{"compound": "zinc blende ZnSe", "space_group": "F-43m", "system": "In-for-Zn substitution (InZn), charge +1, atom: Se with 3 Zn at 2.49 Å and 1 In at 2.59 Å, 2.6 Å from the defect", "method": "r2SCAN ΔSCF", "remark": "such values missed their lab check, which had only other elements", "ΔEB(Se 3d) relative to the perfect crystal [eV]": 0.61, "initial-state term of ΔEB(Se 3d) (defective minus perfect crystal) [eV]": 0.69, "final-state contribution to the Se 3d core-level shift relative to the perfect crystal [eV]": -0.08}